Calculations on PdNi (R$\bar{3}$m) with PW91 yield a magnetic moment per atom of 0.54 μB/atom.
Calculations on a Va$_\text{Hf}^{×}$ center in HfTaSi (Pnma) (24-atom simulation cell) with PBE yield a D(E) averaged from about 0.4 eV below to about 0.4 eV above E$_{F}$ of 0.607 states/eV per atom.
With PBE, we obtain for a Va$_\text{Te}^{×}$ center in wurtzite CdTe (36-atom simulation cell) a mean radial shift ⟨Δr⟩ of the defect's first neighbours (negative if inward) of -0.302 angstrom and a greatest distance moved by any host atom of 0.768 angstrom.
Calculations on a Va$_\text{Sn}^{×}$ center in ordered Sn$_{0.2}$Si$_{0.8}$C (R3m) (40-atom supercell, referenced to the pure elements) with PW91 (remark: doubtful: it includes the strain energy of another functional's geometry) yield an energy of formation of 3.75 eV.